Computed values

- α-iron, (110) face, 9.9 Å film: PBEsol+DMFT largest screened d-shell local moment in the paramagnetic phase 2.159 Bohr magnetons, largest unscreened (instantaneous) d-shell local moment 2.562 Bohr magnetons
- D019 Ni<sub>3</sub>In, (0001) face, 10.4 Å film: PBEsol+DMFT largest screened d-shell local moment in the paramagnetic phase 0.329 Bohr magnetons, largest unscreened (instantaneous) d-shell local moment 1.014 Bohr magnetons, quasiparticle mass enhancement 2.105
- RuRhCo (#156): PBEsol+DMFT largest screened d-shell local moment in the paramagnetic phase 0.591 Bohr magnetons, largest unscreened (instantaneous) d-shell local moment 1.615 Bohr magnetons
- wurtzite-stannite Cu<sub>2</sub>CdSiSe<sub>4</sub>, Ru<sub>Cd</sub> center, 1 in 4: PBEsol+DMFT largest screened d-shell local moment in the paramagnetic phase 0.623 Bohr magnetons, largest unscreened (instantaneous) d-shell local moment 1.387 Bohr magnetons
- FeCo3Sn4 (Im-3m): PBEsol+DMFT largest screened d-shell local moment in the paramagnetic phase 1.200 Bohr magnetons, largest unscreened (instantaneous) d-shell local moment 1.931 Bohr magnetons
- Mn<sub>4</sub>Al<sub>3</sub>Zn (#229): PBEsol+DMFT largest screened d-shell local moment in the paramagnetic phase 2.227 Bohr magnetons, largest unscreened (instantaneous) d-shell local moment 2.734 Bohr magnetons
- FePd6Zn5 (C2/m), neutral Pd-on-Zn antisite (next to 2 Fe, 8 Pd and 2 Zn), 24-atom cell: PBEsol+DMFT largest screened d-shell local moment in the paramagnetic phase 2.768 Bohr magnetons, largest unscreened (instantaneous) d-shell local moment 2.872 Bohr magnetons
- PdCr<sub>2</sub>Te<sub>4</sub> (#141), neutral V<sub>Cr</sub> center, 28-atom cell: PBEsol+DMFT largest screened d-shell local moment in the paramagnetic phase 3.420 Bohr magnetons, largest unscreened (instantaneous) d-shell local moment 3.632 Bohr magnetons